Calculated properties

compound & space group & case & theory & remark & result \\
\hline
BaPd2P2 & Cmme & Ni substituting for Pd (4-fold site), 1 in 12 & HSE & doubtful: the cell isn't fully relaxed & average DOS within approximately ±0.4 eV of the Fermi level 0.413 states/eV per atom \\
HfZrMnFe intermetallic & F-43m, No. 216 & neutral Zr antisite on the Fe site, calculated in a cell of 32 atoms & HSEsol & - & average DOS within approximately ±0.4 eV of the Fermi level 0.396 states/eV per atom; near-E_F spin polarization -2.31 %; total spin magnetic moment of the cell 1.071 μ_B; maximum spin magnetic moment on a single atom 0.675 μ_B \\
LaMnAl3 & R-3m & - & HSE & - & average DOS within approximately ±0.4 eV of the Fermi level 0.245 states/eV per atom \\
Mg2Pd9Au intermetallic & P4/mmm, No. 123 & neutral Au antisite on the Mg site, calculated in a cell of 24 atoms & r²SCAN & - & average DOS within approximately ±0.4 eV of the Fermi level 0.863 states/eV per atom \\
Ba2Mg3Ag & R-3m & Zr substituting for Ba, 1 in 8 & r²SCAN+SOC & - & average DOS within approximately ±0.4 eV of the Fermi level 0.832 states/eV per atom \\
La2PdCu3Ge4 & P-4m2 & neutral Ge vacancy (site 2 of 3), 30-atom cell & HISS & - & average DOS within approximately ±0.4 eV of the Fermi level 0.338 states/eV per atom \\
yttrium gallium telluride Y6GaTe5 & C2/m, No. 12 & neutral Te vacancy (site 2 of 3), calculated in a cell of 36 atoms & r²SCAN+SOC & - & average DOS within approximately ±0.4 eV of the Fermi level 0.454 states/eV per atom \\
yttrium aluminum silicide YAlSi & I41md, No. 109 & neutral Y vacancy, calculated in a cell of 30 atoms & HISS & - & average DOS within approximately ±0.4 eV of the Fermi level 0.229 states/eV per atom \\
Sc3Zr intermetallic & C2/m, No. 12 & - & GGA-PBEsol & - & average DOS within approximately ±0.4 eV of the Fermi level 1.478 states/eV per atom \\
Fe3Co4 intermetallic & I4/mmm, No. 139 & - & MS-B86bl & - & average DOS within approximately ±0.4 eV of the Fermi level 0.475 states/eV per atom; near-E_F spin polarization -39.84 %; maximum spin magnetic moment on a single atom 2.921 μ_B \\
IrSn2 intermetallic & Fm-3m, No. 225 & - & r²SCAN+rVV10 & - & average DOS within approximately ±0.4 eV of the Fermi level 0.403 states/eV per atom \\
TaMoCN & P-3m1, No. 164 & - & MVS & - & average DOS within approximately ±0.4 eV of the Fermi level 0.287 states/eV per atom \\
TaZnAl2 intermetallic & P4/mmm, No. 123 & - & GGA-PBEsol & - & average DOS within approximately ±0.4 eV of the Fermi level 0.437 states/eV per atom \\
ScNb8 intermetallic & I4/mmm, No. 139 & - & r²SCAN-L & - & average DOS within approximately ±0.4 eV of the Fermi level 1.379 states/eV per atom \\
Zr6AgIn & Pm-3 & - & r²SCAN & - & average DOS within approximately ±0.4 eV of the Fermi level 0.927 states/eV per atom \\
gold tin antimonide AuSnSb2 & I-42d, No. 122 & In substituting for Sn, 1 out of 8 & r²SCAN+SOC & - & average DOS within approximately ±0.4 eV of the Fermi level 0.444 states/eV per atom \\
Cs2TaBr6 & Fm-3m & - & r²SCAN & - & average DOS within approximately ±0.4 eV of the Fermi level 0.801 states/eV per atom \\
Pd2Cu7Sn3 & Imm2 & - & GGA-PBEsol & - & average DOS within approximately ±0.4 eV of the Fermi level 0.317 states/eV per atom \\
barium lanthanum iron oxide Ba2LaFe3O9 & P-3m1, No. 164 & neutral Fe vacancy (site 1 of 2), calculated in a cell of 45 atoms & HSE & - & average DOS within approximately ±0.4 eV of the Fermi level 0.056 states/eV per atom; near-E_F spin polarization 99.75 %; total spin magnetic moment of the cell 31 μ_B; maximum spin magnetic moment on a single atom 3.770 μ_B \\
SnSi5C2Ge4 & P1, No. 1 & neutral Sn antisite on the Si site (site 5 of 5), calculated in a cell of 24 atoms & GFN1-xTB (tight binding) & doubtful: the cells may differ in a second way, such as a distortion that only some of them made, so their differences needn't come from the stated change & average DOS within approximately ±0.4 eV of the Fermi level 0.262 states/eV per atom \\
Ag2GaAl6 intermetallic & C2/m, No. 12 & neutral N interstitial defect, calculated in a cell of 27 atoms & DFT-LDA & - & average DOS within approximately ±0.4 eV of the Fermi level 0.369 states/eV per atom \\
Cu2InSe2S & Cc, No. 9 & - & DFT-LDA & - & average DOS within approximately ±0.4 eV of the Fermi level 0.470 states/eV per atom \\
PtPd9Au2 & P4/mmm & neutral Pd vacancy (site 3 of 4), 24-atom cell & r²SCAN+SOC & - & average DOS within approximately ±0.4 eV of the Fermi level 1.370 states/eV per atom \\
Ni3Sn-type Ni3In & - & - & HSE & - & average DOS within approximately ±0.4 eV of the Fermi level 0.367 states/eV per atom; near-E_F spin polarization -34.77 %; maximum spin magnetic moment on a single atom 0.671 μ_B \\
ScTiCu4Al2 intermetallic & Fddd, No. 70 & neutral Cu vacancy, calculated in a cell of 32 atoms & r²SCAN & - & average DOS within approximately ±0.4 eV of the Fermi level 0.322 states/eV per atom \\
calcium platinum gold oxide CaPt2AuO6 & C2/m, No. 12 & C substituting for O (3-fold site), 1 out of 18 & DFT-LDA & - & average DOS within approximately ±0.4 eV of the Fermi level 0.295 states/eV per atom \\
Cr2Ru & Fd-3m & neutral Cr-on-Ru antisite, 24-atom cell & MS2 & - & average DOS within approximately ±0.4 eV of the Fermi level 0.929 states/eV per atom \\
niobium selenide Nb5Se4 & I4/m, No. 87 & Au substituting for Nb (12-fold site), 1 out of 15 & r²SCAN+rVV10 & - & average DOS within approximately ±0.4 eV of the Fermi level 0.499 states/eV per atom \\
barium nickel germanide BaNiGe & Pnma, No. 62 & - & vdW-DF2 & - & average DOS within approximately ±0.4 eV of the Fermi level 0.684 states/eV per atom \\
Au4InBi intermetallic & Cmcm, No. 63 & - & HISS & doubtful & average DOS within approximately ±0.4 eV of the Fermi level 0.308 states/eV per atom \\
NbWMo2Se8 & Imm2 & - & GFN1-xTB (tight binding) & doubtful: the cell's symmetry or starting geometry may have kept it from a lower structure & average DOS within approximately ±0.4 eV of the Fermi level 0.351 states/eV per atom \\
Sc4Ru2GaSn intermetallic & R-3m, No. 166 & Al substituting for Ga, 1 out of 4 & r²SCAN+SOC & - & average DOS within approximately ±0.4 eV of the Fermi level 0.475 states/eV per atom \\